Calculated properties

3C-silicon carbide (F-43m, #216), silicon-site silver, μ_tot(q = 0) = 3 μB, μ_tot(q = -1) = 2 μB | HSE06 + one-dimensional multiphonon theory (remark: the spin is unsure; from an extrapolated curve; such values missed their lab check badly, and real capture can be far faster) | electron capture cross-section σ_n at 300 K via direct multiphonon emission, defect charge q = 0 before capture: 2.8e-16 cm² | electron capture cross-section σ_n at 150 K via direct multiphonon emission, defect charge q = 0 before capture: 3.1e-16 cm² | electron capture cross-section σ_n at 450 K via direct multiphonon emission, defect charge q = 0 before capture: 3.1e-16 cm² | direct multiphonon electron capture coefficient at 300 K for the defect in charge state 0: 5.8e-09 cm³/s | activation energy of the electron capture cross-section near 300 K, charge state 0: 0.00 eV
alpha-quartz SiO2 (P3221), As on Si's site next to C on O's site, net spin 0 μB at charge +1 and 1 μB at charge 0 | r2SCAN + one-dimensional multiphonon theory with HSE06 coupling (remark: it has rearranged away from the named sites; the same atoms are lower as another defect; depends on where the coupling is taken; such values missed their lab check badly, and real capture can be far faster) | direct multiphonon hole capture cross-section at 300 K, charge state 0: 3.5e-18 cm²
2H-aluminum nitride, aluminum-site phosphorus, total spin moment of 1 μB in the +1 charge state and 0 μB in the 0 charge state, with a metastable structure in the 0 charge state | HISS + one-dimensional multiphonon theory with HSE06 coupling (remark: one charge is never the lowest (negative U); one vibration describes it poorly; such values missed their lab check badly, and real capture can be far faster) | electron capture cross-section σ_n at 300 K via direct multiphonon emission, defect charge q = +1 before capture: 1.1e-13 cm²
wurtzite gallium nitride (P6_3mc, #186), vacancy–beryllium defect pair (V_N–Be_Ga), μ_tot(q = +1) = 1 μB, μ_tot(q = 0) = 0 μB | HSE06 + one-dimensional multiphonon theory (remark: one charge is never the lowest (negative U); other routes probably dominate; such values missed their lab check badly, and real capture can be far faster) | electron capture cross-section σ_n at 300 K via direct multiphonon emission, defect charge q = +1 before capture: 5.5e-18 cm² | electron capture cross-section σ_n at 150 K via direct multiphonon emission, defect charge q = +1 before capture: 3.9e-19 cm² | electron capture cross-section σ_n at 450 K via direct multiphonon emission, defect charge q = +1 before capture: 4.7e-17 cm² | direct multiphonon electron capture coefficient at 300 K for the defect in charge state +1: 1.4e-10 cm³/s | activation energy of the electron capture cross-section near 300 K, charge state +1: 0.13 eV | direct multiphonon hole capture cross-section at 300 K, charge state 0: 8.2e-17 cm²
monoclinic gallium oxide, oxygen–hydrogen defect pair (O_i–H_i), μ_tot(q = +2) = 1 μB, μ_tot(q = +1) = 0 μB | HSE06 + one-dimensional multiphonon theory (remark: the pair isn't bound at some charges; other routes probably dominate; such values missed their lab check badly, and real capture can be far faster) | electron capture cross-section σ_n at 300 K via direct multiphonon emission, defect charge q = +2 before capture: 2.4e-19 cm² | electron capture cross-section σ_n at 150 K via direct multiphonon emission, defect charge q = +2 before capture: 2.1e-20 cm² | electron capture cross-section σ_n at 450 K via direct multiphonon emission, defect charge q = +2 before capture: 1.5e-18 cm² | direct multiphonon electron capture coefficient at 300 K for the defect in charge state +2: 5.3e-12 cm³/s | activation energy of the electron capture cross-section near 300 K, charge state +2: 0.12 eV
monoclinic hafnium oxide (P2_1/c, #14), hydrogen–silicon defect pair (H_i–Si_Hf), μ_tot(q = 0) = 1 μB, μ_tot(q = -1) = 0 μB | HSE06 + one-dimensional multiphonon theory (remark: one charge is never the lowest (negative U); one vibration describes it poorly; the host also self-traps holes; from an extrapolated curve; near or past the s-wave limit, so it only shows fast capture; such values missed their lab check badly, and real capture can be far faster) | direct multiphonon hole capture cross-section at 300 K, charge state -1: 2e-13 cm² | direct multiphonon hole capture cross-section at 150 K, charge state -1: 3.9e-13 cm² | direct multiphonon hole capture cross-section at 450 K, charge state -1: 1.4e-13 cm² | C_p (300 K, direct multiphonon capture, defect charge q = -1 before capture): 1.3e-06 cm³/s | local Arrhenius activation energy of the cross-section for capturing a hole at charge -1, near 300 K: -0.02 eV
cubic gallium phosphide, gallium-site tantalum, μ_tot(q = +2) = 0 μB, μ_tot(q = +1) = 1 μB | r2SCAN + one-dimensional multiphonon theory with HSE06 coupling (remark: other routes probably dominate; such values missed their lab check badly, and real capture can be far faster) | direct multiphonon hole capture cross-section at 300 K, charge state +1: 2.2e-19 cm²
c-boron nitride, boron-site vanadium, μ_tot(q = +2) = 0 μB, μ_tot(q = +1) = 1 μB | HISS + one-dimensional multiphonon theory with HSE06 coupling (remark: depends on where the coupling is taken; such values missed their lab check badly, and real capture can be far faster) | direct multiphonon hole capture cross-section at 300 K, charge state +1: 1e-23 cm²
ordered Hf0.5Zr0.5O2 (Pc, #7), hydrogen–yttrium defect pair (H_i–Y_Zr), total spin moment of 1 μB in the -1 charge state and 0 μB in the -2 charge state, with a metastable structure in the -1 charge state | DD-r2SCAN + one-dimensional multiphonon theory with HSE06 coupling (remark: one charge is never the lowest (negative U); the host also self-traps holes; depends on where the coupling is taken; such values missed their lab check badly, and real capture can be far faster) | direct multiphonon hole capture cross-section at 300 K, charge state -2: 2.5e-15 cm²
diamond cubic Si (Fd-3m), Sn on Si's site next to interstitial C, net spin 0 μB at charge 0 and 1 μB at charge -1 | r2SCAN + one-dimensional multiphonon theory with HSE06 coupling (remark: such values missed their lab check badly, and real capture can be far faster) | electron capture cross-section σ_n at 300 K via direct multiphonon emission, defect charge q = 0 before capture: 9.1e-15 cm²
β-silicon nitride, carbon–aluminum defect pair (C_Si–Al_Si), μ_tot(q = +1) = 2 μB, μ_tot(q = 0) = 1 μB | HISS + one-dimensional multiphonon theory with HSE06 coupling (remark: the same atoms are lower as another defect; a lower electronic state was found; a real capture probably passes through an excited state; such values missed their lab check badly, and real capture can be far faster) | direct multiphonon hole capture cross-section at 300 K, charge state 0: 3.9e-16 cm²
wurtzite ZnO (P63mc), Cu on Zn's site next to a vacancy of O, net spin 0 μB at charge +1 and 1 μB at charge 0 | HSE06 + one-dimensional multiphonon theory (remark: a lower electronic state was found; one charge is never the lowest (negative U); one vibration describes it poorly; from an extrapolated curve; other routes probably dominate; such values missed their lab check badly, and real capture can be far faster) | electron capture cross-section σ_n at 300 K via direct multiphonon emission, defect charge q = +1 before capture: 9.9e-16 cm² | electron capture cross-section σ_n at 150 K via direct multiphonon emission, defect charge q = +1 before capture: 1.2e-18 cm² | electron capture cross-section σ_n at 450 K via direct multiphonon emission, defect charge q = +1 before capture: 9.5e-15 cm² | direct multiphonon electron capture coefficient at 300 K for the defect in charge state +1: 2.3e-08 cm³/s | activation energy of the electron capture cross-section near 300 K, charge state +1: 0.18 eV
α-Al2O3 (R-3c), interstitial Ta, net spin 2 μB at charge -1 and 1 μB at charge -2, in a metastable form at charge -2 | HSE06 + one-dimensional multiphonon theory (remark: one charge is never the lowest (negative U); the spin is unsure; other routes probably dominate; such values missed their lab check badly, and real capture can be far faster) | electron capture cross-section σ_n at 300 K via direct multiphonon emission, defect charge q = -1 before capture: 4.1e-19 cm² | electron capture cross-section σ_n at 150 K via direct multiphonon emission, defect charge q = -1 before capture: 1.2e-19 cm² | electron capture cross-section σ_n at 450 K via direct multiphonon emission, defect charge q = -1 before capture: 6.5e-19 cm² | direct multiphonon electron capture coefficient at 300 K for the defect in charge state -1: 7.7e-12 cm³/s | activation energy of the electron capture cross-section near 300 K, charge state -1: 0.04 eV
IGZO (InGaZnO4) (P2/m, #10), lithium–fluorine defect pair (Li_Zn–F_O), with an ordered cation distribution, O site with local environment 3 In + 1 Zn, mean neighbour distance 2.12 Å, net spin moment 1 μB when the charge is +1 and 0 μB when it is 0, in a metastable geometry when it is +1 | DD-r2SCAN + one-dimensional multiphonon theory with HSE06 coupling (remark: other routes probably dominate; such values missed their lab check badly, and real capture can be far faster) | electron capture cross-section σ_n at 300 K via direct multiphonon emission, defect charge q = +1 before capture: 1.9e-24 cm²
monoclinic ZrO2 (P21/c), Mg on Zr's site, net spin 1 μB at charge +1 and 0 μB at charge 0 | DD-r2SCAN + one-dimensional multiphonon theory with HSE06 coupling (remark: the same atoms are lower as another defect; the host also self-traps holes; from an extrapolated curve; near or past the s-wave limit, so it only shows fast capture; such values missed their lab check badly, and real capture can be far faster) | direct multiphonon hole capture cross-section at 300 K, charge state 0: 3.7e-14 cm²
bixbyite indium oxide, vacancy–titanium defect pair (V_In–Ti_In), In sites with 6 O ligands, mean bond length 2.18 Å, and 6 O ligands, mean bond length 2.19 Å, net spin moment 1 μB when the charge is +1 and 0 μB when it is 0 | HISS + one-dimensional multiphonon theory with HSE06 coupling (remark: one charge is never the lowest (negative U); other routes probably dominate; such values missed their lab check badly, and real capture can be far faster) | electron capture cross-section σ_n at 300 K via direct multiphonon emission, defect charge q = +1 before capture: 3.9e-17 cm²
rutile titanium dioxide (P4_2/mnm, #136), titanium-site osmium, μ_tot(q = +1) = 3 μB, μ_tot(q = 0) = 2 μB | r2SCAN + one-dimensional multiphonon theory with HSE06 coupling (remark: depends on the cell's size; from an extrapolated curve; other routes probably dominate; such values missed their lab check badly, and real capture can be far faster) | electron capture cross-section σ_n at 300 K via direct multiphonon emission, defect charge q = +1 before capture: 3.9e-15 cm²
tetragonal SrTiO3 (I4/mcm), Os on Ti's site, net spin 0 μB at charge +4 and 1 μB at charge +3 | r2SCAN + one-dimensional multiphonon theory with HSE06 coupling (remark: the carrier changes its orbital on the way; depends on the cell's size; may include a distortion of the host itself; from an extrapolated curve; other routes probably dominate; such values missed their lab check badly, and real capture can be far faster) | electron capture cross-section σ_n at 300 K via direct multiphonon emission, defect charge q = +4 before capture: 8.5e-21 cm²
rutile germanium dioxide (P4_2/mnm, #136), germanium-site zinc, μ_tot(q = -1) = 1 μB, μ_tot(q = -2) = 0 μB | r2SCAN + one-dimensional multiphonon theory with HSE06 coupling (remark: from an extrapolated curve; other routes probably dominate; such values missed their lab check badly, and real capture can be far faster) | direct multiphonon hole capture cross-section at 300 K, charge state -2: 7.4e-22 cm²
hafnon (hafnium silicate), oxygen-site nitrogen, total spin moment of 2 μB in the +3 charge state and 1 μB in the +2 charge state, with a metastable structure in the +2 charge state | HISS + one-dimensional multiphonon theory with HSE06 coupling (remark: one charge is never the lowest (negative U); the same atoms are lower as another defect; the spin is unsure; the repulsion is overstated; such values missed their lab check badly, and real capture can be far faster) | direct multiphonon hole capture cross-section at 300 K, charge state +2: 1.3e-21 cm²